Calculated properties

At the DFT (LDA) level, a sheet of Mn2SbPSe6 [R3] (2 layers) shows a magnetic moment of 0.80 μB per atom.
According to DFT-PBEsol, CoNi3B2 [Fmm2, #42] has a magnetic moment of 0.15 μB per atom.
At the PW91 level, the (001) surface of VF2 [P42/mnm] (4.9 Å film) shows a magnetic moment of 1.00 μB per atom.
At the DFT-PBEsol level, the (10-10) surface of NiFe [R-3m] (5.0 Å film) shows a magnetic moment of 1.74 μB per atom.
According to BLYP, V2MnFe(110) [P4/mmm, #123] (4.0 Å film) (remark: doubtful) has a magnetic moment of 0.10 μB per atom.
According to DFT (r2SCAN), NaCrSe2(11-20) [R-3m, #166] (3.7 Å film) has a magnetic moment of 0.75 μB per atom.
At the DFT-PBEsol level, the (100) surface of MnCoSi [Pnma] (5.6 Å film) shows a magnetic moment of 1.34 μB per atom.
According to DFT-PBE, the (11-20) surface of CoCu [P-6m2] (7.5 Å film) has a magnetic moment of 0.87 μB per atom.